Simulation summary

α-quartz SiO2 [P3221], Si_i defect, N↑ − N↓ equivalent to 0 μB at q = +4 and 1 μB at q = +3, higher-lying local minimum at q = +4; HSE06 (remark: one charge is never the lowest (negative U); an unsure charge correction); (+4/+3) CTL above the VBM 1.36 eV; (+4/+3) CTL below the CBM 6.46 eV
the reaction BO* → B* + O* on Si-terminated NiSi2(111); rev-vdW-DF2 (remark: not checked against measurements); energy of reaction with all species adsorbed separately 1.80 eV
amorphous In-Ga-Zn oxide (In:Ga:Zn = 2:1:2), In atom (neighbours O at 1.97, 2.04, 2.13 and 2.17 Å; nearest metal In at 3.16 Å; 2.5 Å from the defect) at an O vacancy (charge +1; the missing O was bonded to 1 In and 3 Zn; nearest metals Zn at 1.6 Å, Zn at 1.9 Å, In at 2.5 Å, Zn at 3.2 Å and Zn at 3.5 Å); LAK on r2SCAN geometries (remark: a learned potential made the glass; this form is never the stable one in HSE06); spin-up minus spin-down s-electron count in the atomic PAW sphere 0.004 electrons; p component of the local spin magnetization in the PAW sphere 0.006 electrons; d spin density integrated over the atom's PAW sphere 0.006 electrons
AlNi [Pm-3m], vacancy-mediated Ta diffusion, substitutional on the Al site, paired with an Al vacancy, chemical potentials limited by the elemental phases or spontaneous vacancy formation, competing compounds neglected; PBEsol on r2SCAN geometries (remark: the same calculation in r2SCAN missed its lab check; an upper bound; diffusion in real samples may be far faster); Q with thermal equilibrium vacancies (Ni-rich limit) 2.64 eV; Q with thermal equilibrium vacancies (Al-rich limit) 3.76 eV
GaN, Ni_i defect, charge +2, spin 1, about C3v symmetry, nucleus: Ga with 4 N at 1.91 to 2.01 Å and 1 Ni at 2.63 Å, 2.63 Å from the atom with the most spin, mean of 3 alike; r2SCAN on HSE06 geometries; Voronoi atomic spin population ρ -0.002 electrons
Hf silicate Hf-O scission by HF with H3O⁺ (aqueous, cluster model Hf(OH)3-OSi(OH)3), route starting with metal binding of the new group, in 1 M pre-associated etchant with 3 extra explicit solvent waters; r2SCAN-D4/SMD//B3LYP-D4 (remark: this method missed its lab check; the metal has fewer neighbors than in many solids, so may react far more easily than its film; the metal may hold too few waters; ωB97M-V's barriers on metals are below measured ones; forms with a further bridge, which can be much lower, were left out); effective activation Gibbs energy at 25 °C (maximum rise above the lowest preceding minimum, reactants included) 60.1 kJ/mol; log10 of the per-bond transition state theory rate in s⁻¹ at 25 °C with 1 M preformed etchant complex 2.3
BPSG oxide with atomic ratios B/Si = 3/14 and P/Si = 2/14 (simulation cell Si28B6P4O75), reaction P-O + H2O → P-OH + H-O of one molecule with one P-O bond, avg. over 3 typical bond sites; rev-vdW-DF2 on r2SCAN+rVV10 geometries (remark: barely checked against measurements; the glass is a bond-switching model; probably about 0.2 eV too low, to judge by coupled cluster on molecules; the H passes by way of another atom; includes the molecule's move from another atom, where it may react more easily; at some sites a higher saddle may lie on the way); activation energy relative to the molecule's lowest-energy state next to the bond 1.84 eV
outward hopping of atomic C at the W(110) facet, θ_C = 1.8 nm⁻², IS: lowest subsurface minimum at depth ≤ 2.15 Å, FS: lowest on-surface minimum; BEEF-vdW on rescaled rev-vdW-DF2 geometries; overall ΔE‡ (no ZPE correction) 0.99 eV
clean Cu(111), Si atom (in Cl2HSi; bonded to H and 2 Cl, and to 3 Cu of the surface) of reacted SiHCl3 (split into Cl2HSi (on Cu) and Cl (on Cu)), surface coverage 1.14 nm⁻²; r2SCAN+rVV10 (remark: other products may be lower); bonded Si–H distance 1.60 Å; min. Si-Cl bond distance 2.06 Å; maximum Si–Cl bond length 2.09 Å; distance from Si to the nearest surface Cu atom 2.27 Å; maximum Si–Cu bond distance to the substrate 2.83 Å; height along the surface normal, measured from the adsorbate-free slab's topmost heavy atom 1.9 Å
cyclo[C(CH2CH3)(O)CCHCHCH] adsorbed on Ru(10-15); rev-vdW-DF2; shortest adsorbate-to-substrate O–Ru bond distance 2.07 Å; shortest adsorbate-to-substrate C–Ru bond distance 2.04 Å; longest carbon-carbon bond length in the adsorbate 1.55 Å; d(C–O) in the adsorbate 1.43 Å
an adlayer of atomic Cl on Ir(111), 1.03 nm² cell; rev-vdW-DF2; adsorbate formation energy averaged over the layer, 9.7 nm⁻², with the chemical potential set by Cl2(g) -1.48 eV; adsorbate formation energy averaged over the layer, 10.7 nm⁻², with the chemical potential set by Cl2(g) -1.38 eV; adsorbate formation energy averaged over the layer, 11.6 nm⁻², with the chemical potential set by Cl2(g) -1.28 eV; adsorbate formation energy averaged over the layer, 15.5 nm⁻², with the chemical potential set by Cl2(g) -0.78 eV
substrate-free HfO2 film with a thickness of 6 cation layers, cut parallel to the (100) plane of the polar Pca21 crystal, polar axis along [001], (2×1) surface cell, no adsorbates; r2SCAN+rVV10 (remark: not checked against measurements); mean bond length in cation plane 1 from each surface, averaged over both sides 2.046 Å; mean bond length in cation plane 2 from each surface, averaged over both sides 2.108 Å; mean bond length in cation plane 3 from each surface, averaged over both sides 2.121 Å
MgO [Fm-3m], N on O's site, charge +1, 2 unpaired electrons, no free-carrier scattering, 1e20 defects/cm³; r2SCAN + T-matrix and Boltzmann transport (remark: this method missed its lab check on dopants that give free carriers; the defect's scattering is probably a little low; leaves out scattering by the defect's spin or reorientation); lattice thermal conductivity suppression (1 − κ_L/κ_L,0) at 300 K 24 %; increase in thermal resistivity at 300 K 6.0 m K/kW
polar Pca2₁ phase of Hf0.5Zr0.5O2 with 12.5 cat.% Sc and 12.5 cat.% Nb, at zero stress, single quasirandom Hf12Zr12Sc4Nb4O64 supercell without domain walls, tensor axes: 1 long axis, 3 along P (P = 0 in fluorite); r2SCAN+rVV10 (remark: not checked against measurements); elastic modulus C11 359 GPa; elastic modulus C22 386 GPa; elastic modulus C33 377 GPa; elastic modulus C23 123 GPa; elastic modulus C13 99 GPa; elastic modulus C12 134 GPa
cyclo[CCCHCHCH] adsorbed on Sc/Si-terminated ScSi(010) (axes c < a < b); rev-vdW-DF2 (remark: this method missed its lab check); E_f (vs. CH4(g), H2(g)) 5.30 eV
reaction TaCl2Br2⁺(g) → TaCl2Br⁺(g) + Br(g); ωB97M-V//ωB97X-D3(BJ) (remark: not checked against measurements); D(0 K) 4.00 eV
polar orthorhombic (Pca21) Hf0.5Zr0.5O2 with Ca on 3.12% of the cation sites and compensating vacancies on 1.56% of the O sites, (001) film at +2% biaxial strain, one quasi-random Zr16Hf15CaO63 cell; r2SCAN (remark: not checked against measurements); theoretical band gap (counting any defect levels) 3.99 eV
aluminum vacancy on the (20-1)-oriented surface of C2/m-structured CuAl terminated by both Al and Cu atoms, surface atoms displaced to the most stable 1×1 structure found, β = 125° setting; r2SCAN (remark: this method missed its lab check on pure metals' adatoms; its lowest form is Cu vacancy plus Cu on Al's site; this form of the face wouldn't be stable in equilibrium); activation energy for migration along [0-10] 0.75 eV; activation energy for diffusion along [0-10] (formation + migration), stoichiometric crystal at 300 °C 1.05 eV; migration barrier along [0-10] relative to the lowest metastable state on the path 0.48 eV; hopping barrier across [0-10] 1.20 eV; Arrhenius activation energy for diffusion (formation + migration) at right angles to [0-10], stoichiometric material at 300 °C 1.50 eV; TS energy across [0-10] relative to the unreconstructed defect 0.93 eV
ZnMe2 adsorbed on fluorinated bixbyite In2O3(111), with 10.1 F per nm², coverage 0.56 per nm², intact; r2SCAN+rVV10 (remark: the gap nearly closes, so it's sensitive to the cell and method; one of several forms of this termination; at best metastable, as a reacted form is lower in r2SCAN+rVV10); nonlocal dispersion contribution to the adsorption energy -0.27 eV
process CrOCl3(g) + e⁻ → CrCl3(g) + O⁺(g) + 2e⁻; B2GP-PLYP-D3(BJ)//ωB97X-D3(BJ) (remark: not checked against measurements; spin-contaminated); thermodynamic threshold (T = 0 K) 17.46 eV
isolated neutral K–Ti atom pair, energetically lowest electronic state obtained; scalar-relativistic r2SCAN; highest occupied molecular orbital (HOMO) energy at r = 0.2 Å -6.50 eV; highest occupied molecular orbital (HOMO) energy at r = 0.25 Å -4.85 eV; highest occupied molecular orbital (HOMO) energy at r = 0.3 Å -4.42 eV; highest occupied molecular orbital (HOMO) energy at r = 0.35 Å -4.52 eV; highest occupied molecular orbital (HOMO) energy at r = 0.4 Å -3.17 eV; highest occupied molecular orbital (HOMO) energy at r = 0.45 Å -5.04 eV
Mo [Im-3m], free-standing 1.1 nm thick (100) film, 7 atomic layers, with 10.1 H atoms/nm² adsorbed in an ordered layer on the top face, 300 K, current along [001]; RPBE on rescaled r2SCAN geometries (remark: not checked against measurements); conductance per unit width in the ballistic limit 13.1 G₀/nm; Sharvin conductance per unit area 0.916 ×10¹⁵ S/m²; ballistic conductance per unit area relative to bulk 0.735; conductivity ratio σ/σ_bulk assuming equal, constant relaxation times 0.403
gaseous Ti(OMe)2, name: dimethoxotitanium; ωB97M-V//ωB97X-D3(BJ) (remark: not checked against measurements); vertical ionization energy 6.52 eV; AIE 6.35 eV; VEA 0.50 eV; EA_adiab 0.58 eV; vertical detachment energy of the anion 0.57 eV
amorphous Al2O3 with 7.2 OH per nm², reaction O-H* + AlMe3 → O-AlMe2* + CH4 (AlMe3 = trimethylaluminium) at a full inhibitor layer of (dimethylamino)trimethylsilane (bound by SiMe3(NMe2) + H* → SiC3H9* + C2H7N; 2.7 per nm²), less one molecule per cell,, 1.11 nm² cell, gas at 10 Pa; transition-state theory on r2SCAN+rVV10 (remark: not checked against measurements; one patch of a glass that a learned potential made; the slab has a lower form; with estimated vibrations); 250 °C desorption rate constant of the gaseous product, as log10(k/s⁻¹) 11.8; decadic logarithm of the reaction probability per incident molecule at 250 °C 0.0